## cubic Y2O3 [Ia-3], interstitial C
HSE06 results
distance from the C atom to its nearest neighbour, O (charge +4): 1.28 Å
distance from the C atom to its nearest neighbour, O (charge +2): 1.31 Å
distance from the C atom to its nearest neighbour, O (charge +1): 1.42 Å
distance from the C atom to its nearest neighbour, O (charge 0): 1.30 Å
distance from the C atom to its nearest neighbour, O (charge -1): 1.37 Å
distance from the C atom to its nearest neighbour, O (charge -2): 1.49 Å

## HfZrO4 [P-1], C on Hf's site, an ordered alloy
r2SCAN results
remark: this charge state isn't settled
distance from the C atom to its nearest neighbour, O (charge +4): 1.27 Å
displacement of the C atom from the lattice site (charge +4): 1.23 Å
distance from the C atom to its nearest neighbour, O (charge +3): 1.28 Å
displacement of the C atom from the lattice site (charge +3): 1.35 Å
distance from the C atom to its nearest neighbour, O (charge +1): 1.28 Å
displacement of the C atom from the lattice site (charge +1): 1.32 Å

## C-type Dy$_{2}$O$_{3}$, C$_{\mathrm{i}}$
DD-RSH-CAM results
distance from the C atom to its nearest neighbour, O (charge +4): 1.25 Å
distance from the C atom to its nearest neighbour, O (charge +2): 1.29 Å
distance from the C atom to its nearest neighbour, O (charge +1): 1.40 Å
distance from the C atom to its nearest neighbour, O (charge 0): 1.29 Å
distance from the C atom to its nearest neighbour, O (charge -1): 1.37 Å
distance from the C atom to its nearest neighbour, O (charge -2): 1.50 Å

## magnesium oxide MgO, C$_{\mathrm{Mg}}$
r2SCAN results
distance from the C atom to its nearest neighbour, O (charge +2): 1.30 Å
displacement of the C atom from the lattice site (charge +2): 0.95 Å
distance from the C atom to its nearest neighbour, O (charge 0): 1.27 Å
displacement of the C atom from the lattice site (charge 0): 0.48 Å

## B-Ta$_{2}$O$_{5}$, C$_{\mathrm{Ta}}$
DD-RSH-CAM results
remark: this charge state isn't settled
distance from the C atom to its nearest neighbour, O (charge +3): 1.26 Å
displacement of the C atom from the lattice site (charge +3): 1.44 Å
distance from the C atom to its nearest neighbour, O (charge +2): 1.26 Å
displacement of the C atom from the lattice site (charge +2): 1.45 Å
distance from the C atom to its nearest neighbour, O (charge -1): 1.24 Å
displacement of the C atom from the lattice site (charge -1): 1.16 Å

## ferroelectric LiTaO3 [R3c], interstitial C
HSE06 results
distance from the C atom to its nearest neighbour, O (charge +4): 1.27 Å
distance from the C atom to its nearest neighbour, O (charge +2): 1.42 Å
distance from the C atom to its nearest neighbour, O (charge 0): 1.25 Å
distance from the C atom to its nearest neighbour, O (charge -1): 1.32 Å
distance from the C atom to its nearest neighbour, O (charge -2): 1.34 Å

## wurtzite BeO, C$_{\mathrm{Be}}$
r2SCAN results
distance from the C atom to its nearest neighbour, O (charge +2): 1.42 Å
displacement of the C atom from the lattice site (charge +2): 0.00 Å
distance from the C atom to its nearest neighbour, O (charge 0): 1.47 Å
displacement of the C atom from the lattice site (charge 0): 0.90 Å
distance from the C atom to its nearest neighbour, O (charge -2): 1.28 Å
displacement of the C atom from the lattice site (charge -2): 1.71 Å

## rutile TiO$_{2}$, C$_{\mathrm{O}}$
HSE06 results
remark: this charge state isn't settled
distance from the C atom to its nearest neighbour, O (charge +6): 1.26 Å
displacement of the C atom from the lattice site (charge +6): 2.21 Å
distance from the C atom to its nearest neighbour, Ti (charge -2): 1.88 Å
displacement of the C atom from the lattice site (charge -2): 0.02 Å

## B-Nb$_{2}$O$_{5}$, C$_{\mathrm{i}}$
HSE06 results
distance from the C atom to its nearest neighbour, O (charge +4): 1.27 Å
distance from the C atom to its nearest neighbour, O (charge +3): 1.27 Å
distance from the C atom to its nearest neighbour, O (charge 0): 1.20 Å

## hexagonal La$_{2}$O$_{3}$, C$_{\mathrm{O}}$, substitutional site 1a, first coordination shell 6 × La and 6 × O, average site-to-neighbour distance 2.94 Å
HSE06 results
distance from the C atom to its nearest neighbour, O (charge +6): 1.28 Å
displacement of the C atom from the lattice site (charge +6): 0.79 Å
distance from the C atom to its nearest neighbour, O (charge +4): 1.30 Å
displacement of the C atom from the lattice site (charge +4): 0.39 Å
distance from the C atom to its nearest neighbour, O (charge +2): 1.32 Å
displacement of the C atom from the lattice site (charge +2): 0.04 Å